formula; symmetry; case; functional; remark; result
ZrSiO4; I41/amd; interstitial H, net spin 0 μB at charge +1 and 1 μB at charge 0; r²SCAN; "one charge is never the lowest (negative U); from an extrapolated curve; such barriers missed their lab check, and real ones can be far lower"; "ΔE_b for electron capture, q = +1 (classical, from potential energy curves along the configuration coordinate) 0.05 eV; Marcus barrier for conduction-band electron capture by the +1 charge state 0.06 eV"
polar Pca2₁ Hf0.5Zr0.5O2 containing Mg on 6.25% of cation sites together with compensating O-site vacancies on 3.12% of O sites; -; in-plane cell vectors of the polar phase's (001) plane scaled by +2% biaxial strain, own orientation of lowest energy, one special quasi-random Hf15Zr15Mg2O62 cell; r²SCAN+rVV10; -; "mean q_B(Mg) 1.77 e; mean q_B(Hf) 2.73 e; mean q_B(Zr) 2.69 e; mean q_B(O) -1.37 e"
reaction H2* → 2 H* on Al-terminated RuAl(100) precovered with 7.4 CH3 per nm²; -; slab area 1.07 × 10⁻¹⁴ cm² per cell; RPBE//rev-vdW-DF2; -; "activation energy of the reverse reaction from the separately adsorbed products 1.67 eV; transition-state energy relative to the gas-phase reactant 1.26 eV; transition-state energy relative to that on the clean surface, both referenced to the gas phase 0.27 eV"
a-Mo45Si30N25; -; prepared by the melt-quenching technique; LDA on PBEsol geometries; a learned potential made the glass; DOS at the Fermi level 0.49 states/(eV atom)